Simulation summary

Task: estimate the transition-state theory on HSE06-D3(BJ)//r²SCAN+rVV10 result for the reaction [C5H7O2]* + HfCp2Me2 → Me* + [C5H7O2]Hf(C5H5)2Me* (HfCp2Me2 = bis(cyclopentadienyl)dimethylhafnium) at a full inhibitor layer of acetylacetone (enol) (bound by Hacac + OH* → C5H7O2* + H2O; 3.3 per nm²) on OH-terminated amorphous HfO₂ (6.7 OH nm⁻²) (A = 1.19 nm², P = 10 Pa) (remark: not checked against measurements; a higher saddle may lie on the way; a product has no bond to the surface, and might desorb; an unconfirmed saddle; one patch of a glass that a learned potential made; with estimated vibrations).
Answer: base-10 logarithm of the reverse rate coefficient in s⁻¹ at 250 °C 0.2

Task: estimate the transition-state theory on rev-vdW-DF2//r²SCAN+rVV10 result for the reaction MoO2Cl2 → MoO2Cl* + Cl* at a full inhibitor layer of butanal (bound by butanal → C4H7O* + ½ H2; 5.6 per nm²) on bare TiN(100) slab (A = 1.78 nm², P = 10 Pa) (remark: not checked against measurements; from a constrained structure, not a true saddle; the top may be a constrained point on the way into the layer; with estimated vibrations).
Answer: base-10 logarithm of the reverse rate coefficient in s⁻¹ at 400 °C 5.2

Task: estimate the transition-state theory on optB88-vdW//r²SCAN+rVV10 result for the reaction N-H* + PCl3 → N-PCl2* + HCl on non-crystalline Si₃N₄ with 4.3 surface NH₂ and 4.3 surface NH per square nanometer (A = 1.16 nm², P = 10 Pa) (remark: r2SCAN+rVV10 missed its lab check on sticking probabilities; its edge-sharing tetrahedra may be unusually reactive; one patch of a glass that a learned potential made; the adsorbed by-product has given its proton to another atom; the slab has a lower form).
Answer: base-10 logarithm of the reverse rate coefficient in s⁻¹ at 250 °C -0.4

Q: What does transition-state theory on ωB97M-V//r²SCAN+rVV10 give for the reaction Mo(NMe2)3* + H2 → MoH(NMe2)2* + HNMe2 on amorphous Al2O3 with 7.2 OH per nm², carrying the product of O-H* + Mo(NMe2)4 → O-Mo(NMe2)3* + HNMe2 (1.11 nm² cell, gas at 10 Pa) (remark: not checked against measurements; a spin crossing wasn't calculated; a structure isn't fully relaxed; one patch of a glass that a learned potential made; the path was followed in a higher electronic state; the precursor's own reaction is doubtful; the slab has a lower form)?
A: The base-10 logarithm of the reverse rate coefficient in s⁻¹ at 250 °C is -1.1 and the log10 of the reaction probability per surface collision at 250 °C is -11.2.

Task: estimate the transition-state theory on optB88-vdW//r²SCAN+rVV10 result for the reaction Hf(NEtMe)4 → C12H31HfN4* + H* (by C-H scission; Hf(NEtMe)4 = tetrakis(ethylmethylamido)hafnium) at a full inhibitor layer of acetylacetone (enol) (bound by Hacac → C5H7O2* + ½ H2; 2.7 per nm²), less one molecule per cell, on bare W(110) (1.48 nm² cell, gas at 10 Pa) (remark: not checked against measurements; an unconfirmed saddle; other bonds change too; with estimated vibrations).
Answer: base-10 logarithm of the reverse rate coefficient in s⁻¹ at 250 °C 3.8

Task: estimate the transition-state theory on ωB97M-V//r²SCAN+rVV10 result for the reaction Ru(acac)2(CO)2 → Ru(acac)2(CO)* + CO (Ru(acac)2(CO)2 = bis(acetylacetonato)dicarbonylruthenium) at a full inhibitor layer of acetic acid (bound by AcOH + OH* → C2H3O2* + H2O; 3.4 per nm²) on OH-terminated amorphous SiO₂ (4.1 OH nm⁻²) (A = 1.45 nm², P = 10 Pa) (remark: not checked against measurements; an unconfirmed saddle; one patch of a glass that a learned potential made; the slab has a lower form; with estimated vibrations).
Answer: base-10 logarithm of the reverse rate coefficient in s⁻¹ at 250 °C 10.1 and log10 of the reaction probability per surface collision at 250 °C -14.0

Task: estimate the transition-state theory on r²SCAN+rVV10 result for the reaction [C8H17S]* + MoCl5 → Cl* + [C8H17S]MoCl4* at a full inhibitor layer of 1-octanethiol (bound by OctSH → C8H17S* + ½ H2; 5.9 per nm²), less one molecule per cell, on clean molybdenum (110) surface (A = 1.54 nm², P = 10 Pa) (remark: not checked against measurements; each molecule is taken to wait as the bound ion; from a constrained structure, not a true saddle; the rate leaves out the wait in a deeper state, so may be far too fast; the reference layer relaxed to a lower form; the top may be a constrained point on the way into the layer; with estimated vibrations).
Answer: base-10 logarithm of the reverse rate coefficient in s⁻¹ at 400 °C -12.4 and log10 of the reaction probability per surface collision at 400 °C -2.1

Task: estimate the transition-state theory on r²SCAN+rVV10 result for the reaction Ru(tmm)(CO)3 → C7H5O3Ru* + H* (by C-H scission; Ru(tmm)(CO)3 = tricarbonyl(trimethylenemethane)ruthenium) on clean ruthenium (0001) surface (A = 1.01 nm², P = 10 Pa) (remark: this method missed its lab check on sticking probabilities; with estimated vibrations).
Answer: base-10 logarithm of the reverse rate coefficient in s⁻¹ at 250 °C 6.9 and log10 of the reaction probability per surface collision at 250 °C 0.0